{"compound": "wurtzite gallium nitride", "system": "(Ca_Ga–Mn_Ga) defect complex, charge 0, spin 3/2, about Cs symmetry, nucleus: Mn with 4 N at 1.77 to 1.93 Å, part of the defect and with the most spin", "method": "PBEsol on HSE06 geometries", "remark": "transition-metal guests' couplings missed their lab check; the orbital term is left out, and may be large", "A_iso(⁵⁵Mn) [MHz]": -79.3, "uniaxial hyperfine parameter b of manganese-55 (defined by A∥ = a + 2b) [MHz]": -40.9}